## Heusler Ru$_2$CrGe, (111) facet, terminated by a half layer of Ge over Ru
DFT-r2SCAN results
scalar surface stress ½ Tr f (positive if tensile): 1.6 N/m

## ordered Mg$_{0.75}$Zn$_{0.25}$Te (space group P$\bar{4}$3m, #215), (210) facet, terminated by Te over MgZn, from the bulk band edges
r²SCAN+rVV10 results
valence band maximum below the vacuum level: 5.96 eV

## PdGeF6 (space group R-3), (10-11) surface, ending in half a plane of Pd over F
DFT-r2SCAN results
shift of the outer Pd atoms toward the vacuum, relative to the slab midplane: -1.30 angstrom

## hexagonal boron nitride, point defect $\mathrm{F_{i}}$, in the growth limit that most favours this defect
r²SCAN+rVV10 with HSE06 band edges results
remark: further charges may be stable
defect formation energy at mid-gap: 1.76 eV